{"formula": "Ba2SrCaC4O12", "sg": "Pm", "xc": "r2SCAN", "remark": "without LO-TO splitting", "top zone-centre optical mode [cm-1]": 1528}
{"formula": "MgCd3SeTe3", "sg": "No. 25", "case": "+1% [010] uniaxial strain", "xc": "PBEsol", "remark": "without LO-TO splitting", "top zone-centre optical mode [cm-1]": 260}